At the PBEsol level, PbMg3S2Se2 in Cmmm (remark: doubtful) shows an effective mass of electrons of 0.20 mₑ.
According to revPBE, ordered Ga<sub>0.2</sub>Sc<sub>0.4</sub>In<sub>0.4</sub>N in R3m, rhombohedral has an effective mass of electrons of 0.19 mₑ.
According to PBEsol, Ca<sub>2</sub>GeO<sub>4</sub> in P2<sub>1</sub>/c, monoclinic has an effective mass of electrons of 0.44 mₑ.
According to LAK, rutile SnO<sub>2</sub> in P4<sub>2</sub>/mnm, tetragonal (ε<sub>biax</sub> = +1% in the (001) plane) has an effective mass of electrons of 0.21 mₑ. When unstrained SnO2 (P42/mnm) is measured, the electron mass is 0.3 m_e (density-of-states).
At the rSCAN level, fluorite CdF<sub>2</sub> shows an effective mass of electrons of 0.39 mₑ. In experiments on it, the electron mass is 0.4 m_e.
According to mBJ, GePb2O6 in C2 has an effective mass of electrons of 0.32 mₑ.
According to GFN1-xTB (tight binding), WS<sub>2</sub> in P6<sub>3</sub>/mmc, hexagonal (+2.4% axial strain in the [11-20] direction) has an effective mass of electrons of 0.57 mₑ.
According to PBE, ScTaO<sub>4</sub> in P-4m2, tetragonal (fixed YTaO<sub>4</sub> cell) (remark: doubtful) has an effective mass of electrons of 0.70 mₑ.
According to PBE, AlTaO<sub>4</sub> in Cmc2<sub>1</sub>, orthorhombic (+3% axial strain in the [001] direction) (remark: doubtful) has an effective mass of electrons of 2.29 mₑ.
At the PBE level, Sr<sub>3</sub>SnTi<sub>2</sub>O<sub>9</sub> in P4/mmm, tetragonal shows an effective mass of electrons of 0.65 mₑ.
According to vdW-DF2, rock-salt BaSe (at a pressure of 1 GPa) has an effective mass of electrons of 0.38 mₑ.
According to PW91, Cu2PbO2 in C2/c (+2.25% shear strain between [001] and [010]) has an effective mass of electrons of 0.41 mₑ.
At the GLLB-SC level, ordered Ga<sub>0.5</sub>Al<sub>0.5</sub>P<sub>0.875</sub>As<sub>0.125</sub> in P3m1, trigonal (-1% axial strain in the [0001] direction) shows an effective mass of electrons of 0.35 mₑ.
According to rev-vdW-DF2, Al<sub>2</sub>B<sub>2</sub>N<sub>3</sub>As in Pmm2, orthorhombic (at a pressure of 4 GPa) has an effective mass of electrons of 0.24 mₑ.
At the PBE level, Sr2ZnMoO6 in Fm-3m (-3% biaxial strain in the (110) plane) (remark: doubtful) shows an effective mass of electrons of 1.52 mₑ.
According to LDA, Sr<sub>2</sub>ZnN<sub>2</sub> in I4/mmm, tetragonal (ε<sub>biax</sub> = -1% in the (100) plane) (remark: doubtful) has an effective mass of electrons of 0.56 mₑ.
According to LAK, GaAl7N8 in P3m1 has an effective mass of electrons of 0.36 mₑ.
At the LDA level, ordered Sr<sub>0.5</sub>Ca<sub>0.5</sub>ZrO<sub>3</sub> in P4/mmm, tetragonal shows an effective mass of electrons of 0.49 mₑ.
At the PBEsol level, ordered In<sub>0.5</sub>Al<sub>0.5</sub>Sb in P-4m2, tetragonal (-1% axial strain in the [100] direction) shows an effective mass of electrons of 0.04 mₑ.
At the PW91 level, ordered In<sub>0.5</sub>Al<sub>1.5</sub>O<sub>3</sub> in Cm, monoclinic (ε<sub>biax</sub> = +0.5% in the (001) plane) shows an effective mass of electrons of 0.34 mₑ.
At the PBEsol level, In<sub>2</sub>AlP<sub>2</sub>As in Imm2, orthorhombic (fixed In<sub>2</sub>GaP<sub>2</sub>As cell) shows an effective mass of electrons of 0.08 mₑ.
At the r2SCAN level, K<sub>6</sub>ZnSe<sub>4</sub> in P6<sub>3</sub>mc, hexagonal (ε<sub>biax</sub> = +1.5% in the (0001) plane) shows an effective mass of electrons of 0.32 mₑ.
At the PBEsol level, brownmillerite Sr2In2O5 in Ima2 shows an effective mass of electrons of 0.30 mₑ.
At the PBEsol level, LaLi2InO4 in C2/m (at 10 GPa) shows an effective mass of electrons of 0.40 mₑ.